| compound | space group | case | functional | remark | result |
|---|---|---|---|---|---|
| Ge–Te bond oxidation in GeH2(OH)-TeGeH3 (GeTe cluster model) by aqueous H2O2 | - | 3 further explicit waters, etchant at 1 mol/L, multistep oxidation | ωB97M-V/C-PCM//B3LYP-D4 | this method missed its lab check; the change with temperature is unreliable; B3LYP-D4 and ωB97M-V disagree, so the saddle may be misplaced; probably too high, as this functional overestimates saddles with a long O-O bond | log10 of the Eyring rate per bond in s⁻¹ (80 °C, 1 mol/L of etchant) -7.2 |
| gas-phase reaction Si(CH3)3(NHSi(CH3)3) + SiF(OH)(OSiH3)2 → Si(CH3)3(OSiF(OSiH3)2) + Si(CH3)3(NH2) | - | second reactant: a molecular model of a silanol beside a fluoride; surface modeled: silica | transition-state theory with Eckart tunneling on PBE0-D3(BJ)//ωB97X-D3(BJ) | not checked against measurements | log10 of the rate constant in cm³ molecule⁻¹ s⁻¹ (100 °C, high-pressure limit) -25.6; log10 of the rate constant in cm³ molecule⁻¹ s⁻¹ (200 °C, high-pressure limit) -24.1; log10 of the rate constant in cm³ molecule⁻¹ s⁻¹ (300 °C, high-pressure limit) -23.1; log10 of the rate constant in cm³ molecule⁻¹ s⁻¹ (400 °C, high-pressure limit) -22.4 |
| free-standing (111) slab of polar orthorhombic (Pca21) ZrO2 with 8 cation layers | - | polar axis c, with 4 H2O taken up on each face per 46 Å² cell | one-shot HSE06 on r2SCAN+rVV10 orbitals and geometries | not checked against measurements | energy of the crystal that it was cut from relative to the bulk monoclinic (P21/c) phase 62.4 meV per cation |
| MFM capacitor at V = 0 (film: Pca21 HfO2 (001), both electrodes: Al (111)) | - | 8 cation planes thick, fcc Al strained to fit the film, abrupt single-domain model, polarization counted from cubic fluorite, planes counted from the interface that the polarization points away from | r2SCAN+rVV10 | not checked against measurements; the electrode is strained by up to 7.3% | mean cation Bader charge in cation plane 1 2.58 e; mean cation Bader charge in cation plane 2 2.66 e; mean cation Bader charge in cation plane 3 2.66 e; mean cation Bader charge in cation plane 4 2.66 e; mean cation Bader charge in cation plane 5 2.66 e; mean cation Bader charge in cation plane 6 2.66 e |
| the gas-phase dissociative ionization e⁻ + ZrF4(NMe3) → ZrF3(NMe3)⁺ + F + 2 e⁻ | - | - | PBE0-D3(BJ)//ωB97X-D3(BJ) | not checked against measurements | thermochemical threshold energy at 0 K 12.09 eV |
| reaction H2O* + F* → HF* + OH* on the Ir(211) surface | - | - | RPBE//rev-vdW-DF2 | the saddle is mainly another motion than the bond's breaking | activation barrier from the separately adsorbed reactants 0.39 eV |
| perovskite-phase CaTiO3 with 1 magnesium and 2 tantalum co-substituted for titanium in every 8 formula units | - | lowest arrangement found, stress-free, space group P1, pseudocubic axes a ≤ b ≤ c, single domain at 0 K and fixed strain | r2SCAN+rVV10 with PBEsol's Born charges and ε∞ | this method missed its lab check; seems to include a switch that may be irreversible; the cell is polar, so this may be a frozen ferroelectric's response; r2SCAN+rVV10 overestimates undoped CaTiO3's permittivity | permittivity between fields of ±1 MV/cm (along b) 122; polarization induced by 1 MV/cm (along b, in the stiffer sense) 8.74 μC/cm²; energy density stored at 1 MV/cm (along b, in the stiffer sense) 3.78 J/cm³; polarization induced by 1 MV/cm (along b, in the softer sense) 12.69 μC/cm²; energy density stored at 1 MV/cm (along b, in the softer sense) 3.93 J/cm³ |
| ruthenium metal | P63/mmc | Ga at an Ru lattice site, (0001)⟨11-20⟩ edge dislocation,, Burgers vector 1/3⟨11-20⟩, line along ⟨1-100⟩, glide plane (0001), one defect per 9.3 Å of line | DFT-PBEsol | the same calculation in r2SCAN missed its lab check in other metals | binding energy to the dislocation (positive if they attract) 1.28 eV |
| ordered Hf0.5Zr0.5O2 | Pc | point defect W_Hf, polar orthorhombic phase, Hf and Zr in alternate (001) planes, charge +2, atom: O with 1 W at 1.84 Å, 1 Hf at 2.32 Å and 1 Zr at 2.39 Å, 1.8 Å from the defect | r2SCAN ΔSCF | such values missed their lab check | core-level O 1s binding-energy shift (relative to the same site in the perfect crystal) 1.27 eV; core-level O 1s binding-energy shift (relative to the mean over O's sites in the perfect crystal) 1.05 eV; initial-state part of the O 1s shift (relative to the same site in the perfect crystal) 1.67 eV; final-state (screening) part of the O 1s shift (relative to the same site in the perfect crystal) -0.40 eV |
| clean molybdenum (110) surface | - | FC6H4NH2 adsorbed, 1.12 nm² cell, gas at 10 Pa | transition-state theory on optB88-vdW//r2SCAN+rVV10 | not checked against measurements | log10 of the equilibrium fractional coverage by the intact molecule, ignoring reactions (250 °C) 0.0 |
| clean tungsten (110) surface | - | Mo(C6H6)2 adsorbed on a full inhibitor layer of (dimethylamino)trimethylsilane (bound by SiMe3(NMe2) → SiC5H14N* + ½ H2; 2.0 per nm²), 1.48 nm² cell, gas at 10 Pa | transition-state theory on optB88-vdW//r2SCAN+rVV10 | not checked against measurements; a structure isn't fully relaxed; it binds more strongly between the inhibitors; rates may be too high at low temperature; the adsorbed precursor has a lower state, perhaps behind a barrier; with estimated vibrations | log10 of the equilibrium fractional coverage by the intact molecule, ignoring reactions (250 °C) -6.9 |
| otherwise H-passivated Si(001)-2×1 surface | - | reaction Si3H8(g) → SiH(SiH3)2* + H* (dissociative adsorption) at the two atoms of one dimer (bare Ge and bare Ge), 2.36 nm² cell | transition-state theory on RPBE//r2SCAN+rVV10 | r2SCAN+rVV10 missed its lab check on barriers | log10 of the rate of crossing the barrier in s⁻¹ (from the gas at 1 Torr, per free site, 400 °C) -4.6; log10 of the rate of crossing the barrier in s⁻¹ (from the gas at 1 Torr, per free site, 600 °C) -3.3; log10 of the rate of crossing the barrier in s⁻¹ (from the gas at 1 Torr, per free site, 800 °C) -2.5; log10 of the rate of crossing the barrier in s⁻¹ (from the gas at 1 Torr, per free site, 1000 °C) -1.9 |
| amorphous In-Ga-Zn oxide (In:Ga:Zn = 1:4:1) | - | Ga atom (bonded to 5 O; 3.53 Å from the defect) at interstitial H (charge +1; as a hydroxyl; nearest metals In at 2.4 Å, Ga at 2.5 Å, Ga at 2.6 Å, Ga at 2.8 Å and Ga at 3.0 Å) | DFT-r2SCAN | not checked against measurements; a learned potential made the glass; without the cell's charged background, about 0.2 eV higher per unit of positive charge; with the core hole its sign may differ | initial-state Ga 1s binding-energy shift (relative to its element's mean in the defect-free film) 0.25 eV; initial-state Ga 1s binding-energy shift (relative to the same atom without the defect) 0.06 eV |
| amorphous In-Ga-O with In:Ga = 3:1 | - | O atom (neighbours Ga at 1.84 Å (which has 3 O), Ga at 1.95 Å (4 O), In at 2.20 Å (6 O); 2.4 Å from the defect) at an O vacancy holding one H (charge +1; as H on metal; the missing O was bonded to 1 In and 2 Ga; nearest metals Ga at 1.8 Å, Ga at 2.2 Å, In at 2.3 Å, In at 3.2 Å and Ga at 3.2 Å) | LAK on r2SCAN geometries | such values missed their lab check; a learned potential made the glass | quadrupole coupling C_Q of ¹⁷O 3.80 MHz; field-gradient asymmetry η 0.61 |
| HfO2 | Pca21 | F on O's site, on the 4a site with 3 Hf + 1 O neighbours at a mean 2.21 Å, in the growth that favours it most, with chemical potentials relative to the elements of -5.08 eV for F and -5.64 eV for O | r2SCAN with HSE06 band edges | not checked against measurements | formation energy with Fermi level at valence band top (charge +1) -4.26 eV; formation energy with Fermi level at valence band top (charge -1) 6.60 eV; formation energy with Fermi level in mid gap -1.22 eV |
| one K atom on free-standing single-layer 1H-MoS2 with 3 vacant S columns around one ring | - | at the transition state for passing through | r2SCAN+rVV10 | - | distance from the sheet's mid-plane 0.00 Å; Bader charge of K 0.57 e; Hirshfeld moment of K 0.01 μB; net spin moment 1 μB; shortest K-Mo distance 2.37 Å; deformation energy of the sheet 2.34 eV |
| Cu2O | Pn-3m | interstitial Zn | r2SCAN with HSE06 band edges | a lower state may be missing; the guest may have taken a host atom's site; a further charge may be stable | highest stable charge 2 e |
| gas-phase reaction AlHMe2 → AlHMe + Me | - | - | r2SCAN-D4//PBE0-D3(BJ) | not checked against measurements | bond dissociation enthalpy at 298 K 319.4 kJ/mol |
| titanium mononitride | Fm-3m | V_N–Ar complex, Ar next to 6 Ti and 12 N | PBEsol on rescaled r2SCAN geometries | not checked against measurements; the small cell strains the interstitial, raising its energy | binding energy of interstitial Ar to the vacancy (positive if they attract, without zero-point energy) 6.34 eV; binding energy of interstitial Ar to the vacancy (positive if they attract, with zero-point energy from r2SCAN) 6.34 eV |
| antipolar orthorhombic (Pbca) HfO2 doped with 3.12 cat.% Ca, charge-compensated by oxygen vacancies on 1.56% of the O sites | - | stress-free, one quasi-random Hf31CaO63 cell | HSE06 on r2SCAN+rVV10 geometries | not checked against measurements | highest filled level relative to the polar Pca21 phase's (aligned at the anions) -0.09 eV; lowest empty level relative to the polar Pca21 phase's (aligned at the anions) 0.15 eV |
| uncovered (111) face of CoSi2 with a terminal silicon–cobalt–silicon trilayer | - | surface Co atom (bonded to 7 Si, and to Br of the adsorbate; 0.5 Å below the adsorbate-free surface's top heavy atom; one of 2 alike) beside reacted Br2 (split into 2 × Br (on Co and Si)), coverage 0.91 per nm² | r2SCAN on r2SCAN+rVV10 geometries | other products may be lower | Bader charge of Co (ground state) -0.83 e; Bader charge of Co (with the core hole, counting its charge) -0.58 e; range of the initial-state Co 2p3/2 shifts over the like atoms (highest less lowest) 0.06 eV |
| MnP-type NiSi | Pnma | interstitial O, in the lowest form on its migration path | DFT-PBEsol | a rival form or path lies close; not checked against measurements | lowest principal value of the elastic dipole (positive if it expands the crystal) 9.5 eV; middle principal value of the elastic dipole (positive if it expands the crystal) 11.5 eV; highest principal value of the elastic dipole (positive if it expands the crystal) 16.4 eV |
| splitting of chemisorbed SiHBr2 into adsorbed SiHBr and a bromine adatom on Si-terminated WSi2(112) with the tetragonal structure | - | - | harmonic transition-state theory on r2SCAN+rVV10//rev-vdW-DF2 | the same calculation in rev-vdW-DF2 missed its lab check on barriers; no saddle, as the path falls straight to the products | log10 of the forward rate constant in s⁻¹ (200 °C) 13.0; log10 of the forward rate constant in s⁻¹ (300 °C) 13.1; log10 of the forward rate constant in s⁻¹ (400 °C) 13.1 |
| In-Ga-Zn oxide (amorphous, 2:1:1 metal atomic ratio) | - | random atom, defect-free | LAK ΔSCF on r2SCAN geometries | not checked against measurements; a learned potential made the glass | core-level Ga 2p binding-energy shift (relative to its element's mean in the defect-free film, mean over 14 sites) -0.05 eV; core-level Ga 2p binding-energy shift (relative to its element's mean in the defect-free film, lowest of 14 sites) -0.35 eV; core-level Ga 2p binding-energy shift (relative to its element's mean in the defect-free film, highest of 14 sites) 0.44 eV; scatter (1σ) of the core-level Ga 2p binding-energy shift (over 14 sites) 0.24 eV; core-level Ga 2p binding-energy shift (relative to its element's mean in the defect-free film, mean over the 8 sites where it's bonded to 4 O) -0.07 eV; core-level Ga 2p binding-energy shift (relative to its element's mean in the defect-free film, mean over the 5 sites where it's bonded to 5 O) 0.00 eV |